Simulation summary

Compound, Space group, Theory, Result, measured
MgInSbTe, Pmn21, r²SCAN, ρ_calc 4.65 g/cc; formation energy with respect to competing phases 52 meV atom⁻¹; cohesive energy (E_coh) 2.83 eV atom⁻¹, -
InAsTe3, "P21/m, monoclinic", r2SCAN+rVV10, ρ_calc 6.32 g/cc; formation energy with respect to competing phases 25 meV atom⁻¹; cohesive energy (E_coh) 2.84 eV atom⁻¹, -
Zn2NH2F3, "P21/m, monoclinic", r²SCAN, ρ_calc 3.95 g/cc; formation energy with respect to competing phases 12 meV atom⁻¹; cohesive energy (E_coh) 3.50 eV atom⁻¹, -
MnFe2Ge, "P4/mmm, tetragonal", r²SCAN, ρ_calc 8.10 g/cc; cohesive energy (E_coh) 4.20 eV atom⁻¹; Fermi-level density of states 0.394 per eV per atom, -
YBiAl2O6, P21/m, r²SCAN, ρ_calc 7.07 g/cc; formation energy with respect to competing phases 54 meV atom⁻¹; cohesive energy (E_coh) 5.99 eV atom⁻¹, -
Ca6Te2O13, P1, r²SCAN, ρ_calc 4.02 g/cc; formation energy with respect to competing phases 59 meV atom⁻¹; cohesive energy (E_coh) 5.01 eV atom⁻¹, -
Ba2(SO4)2·H2O, "P21/m, monoclinic", r²SCAN, ρ_calc 3.91 g/cc; formation energy with respect to competing phases 44 meV atom⁻¹; cohesive energy (E_coh) 4.78 eV atom⁻¹, -
o-trizirconium tetranitride, -, r²SCAN, ρ_calc 6.29 g/cc; formation energy with respect to competing phases -27 meV atom⁻¹; cohesive energy (E_coh) 6.97 eV atom⁻¹, "Zr3N4 (cubic (c-Zr3N4), I-43d): density 7.15 g/cm³"